At the PBEsol on HSE06 geometries level, N on O's site next to Si on Ge's site in rutile GeO2 (P42/mnm) (charge 0, spin 1/2, about C2v symmetry, nucleus: Ge with 5 O at 1.88 to 1.92 Å and 1 N at 1.93 Å, 1.93 Å from the atom with the most spin, mean of 2 alike) (remark: the isotropic part lacks core polarization) shows a ⁷³Ge Fermi contact hyperfine interaction of 19.1 MHz and a b(⁷³Ge) (hyperfine tensor with A∥ = a + 2b) of 0.40 MHz.
At the HSE06 hybrid DFT level, a defect pair of sulfur at a substitutional site and bismuth at a substitutional site (SGe–BiGe) in alpha-Ge (at the measured lattice, charge 0, spin 1/2, about Cs symmetry, nucleus: Ge with 4 Ge at 2.44 to 2.45 Å, 2.44 Å from the atom with the most spin, mean of 2 alike) (remark: this charge is never the stable one; sensitive to the k-mesh; the isotropic part lacks core polarization) shows a ⁷³Ge Fermi contact hyperfine interaction of -21.0 MHz and a b(⁷³Ge) (hyperfine tensor with A∥ = a + 2b) of -2.52 MHz.